According to LAK on r²SCAN geometries, an In atom (bonded to 6 O at 2.12 to 2.28 Å) in InGaZnO4 (amorphous, low density, 5.53 g/cm³) (non-defective cell, melt-quench realization 2) (remark: such values missed their lab check, which had only other elements; a learned potential made the glass) has an indium-115 quadrupolar coupling C_Q of -122 MHz.